Computed values

TiMo2Al2 [P4/mbm]; HSE06; computed VBM–CBM gap 0.0 eV
PdAu2Sn6, (100)-cut slab, ≈10-Å-thick layer with the outermost Sn substituted by Pb, indices in the ordered crystal's lattice basis; HSE06; computed VBM–CBM gap 0.0 eV